DFT results

Ba4AgAuO6 (Cmcm), holes by r2SCAN+SOC => Seebeck coefficient at 300 K (doping 1e+18 per cm³) 552 μV/K, Seebeck coefficient at 300 K (doping 1e+19 per cm³) 355 μV/K, Seebeck coefficient at 300 K (doping 1e+20 per cm³) 172 μV/K, Seebeck coefficient at 300 K (doping 1e+21 per cm³) 50 μV/K
lanthanum hypophosphite (P-1), holes by r2SCAN+SOC => Seebeck coefficient at 300 K (doping 1e+18 per cm³) 632 μV/K, Seebeck coefficient at 300 K (doping 1e+19 per cm³) 434 μV/K, Seebeck coefficient at 300 K (doping 1e+20 per cm³) 241 μV/K, Seebeck coefficient at 300 K (doping 1e+21 per cm³) 75 μV/K